{"formula": "BaSrAu2P2", "sg": "Pmm2", "case": "superlattice, 2/2 stacking", "xc": "DFT (PBEsol)", "E_form [eV/atom]": -0.86}
{"formula": "SrHgBi", "sg": "P63mc", "xc": "PET-MAD-S 1.6 (machine-learned potential)", "remark": "doubtful: it relaxed to a cell whose proportions differ from the given one's by over 8%", "E_form [eV/atom]": -0.64}
{"formula": "YAsTe", "sg": "Pnma", "xc": "DFT (PBEsol)", "E_form [eV/atom]": -1.21}
{"formula": "MoFe3", "sg": "Cmcm", "xc": "PET-OMat-S (machine-learned potential)", "E_form [eV/atom]": 0.06}
{"formula": "RhPt2Al2", "sg": "Cmmm", "xc": "DFT (PBEsol)", "E_form [eV/atom]": -0.89}
{"formula": "PdRhAl4", "sg": "P4/mmm", "case": "1 + 1 superlattice", "xc": "hybrid DFT (HSE06)", "remark": "doubtful: it includes the strain energy of another functional's geometry", "E_form [eV/atom]": -0.77}
{"formula": "CoPt2NiAl4", "sg": "Pmmm", "xc": "DFT (r2SCAN)", "remark": "doubtful: it includes the strain energy of another functional's geometry", "E_form [eV/atom]": -0.82}
{"formula": "barium trisulfide", "sg": "Aea2", "xc": "hybrid DFT (HSE06)", "E_form [eV/atom]": -1.18}